At the HSE06 level, PtPdAgSb in F-43m shows a density of states within about 0.2 eV of the Fermi level of 0.354 states/eV per atom, a mean Fermi velocity of 8.474 10⁵ m/s, a shear modulus (Hill average) of 16.01 GPa, a Young's modulus (Hill average) of 46.29 GPa, an elastic constant C11 of 147.2 GPa and an elastic constant C12 of 140.2 GPa. According to LDA, BaCaCu in I4mm has a density of states within about 0.2 eV of the Fermi level of 1.064 states/eV per atom and a mean Fermi velocity of 3.322 10⁵ m/s. At the r²SCAN level, Lu3C2 in P-3m1 shows a density of states within about 0.2 eV of the Fermi level of 0.389 states/eV per atom. At the TPSS level, Mo2GaC in R3m shows a density of states within about 0.2 eV of the Fermi level of 0.539 states/eV per atom and a mean Fermi velocity of 4.431 10⁵ m/s. At the optB88-vdW level, BaAgAl3 in I4mm shows a density of states within about 0.2 eV of the Fermi level of 0.457 states/eV per atom. According to rMS-RPBEl, LaSc2Si3 in P4/mmm (keeping the LaSc2Al3 lattice) has a density of states within about 0.2 eV of the Fermi level of 0.858 states/eV per atom. According to LDA, In2CoNiSb2 in R3m (under biaxial strain of +0.5% in the (10-10) plane) has a density of states within about 0.2 eV of the Fermi level of 0.403 states/eV per atom. According to r²SCAN, Zr4CN3 in R-3m (at a pressure of 3 GPa) has a density of states within about 0.2 eV of the Fermi level of 0.292 states/eV per atom.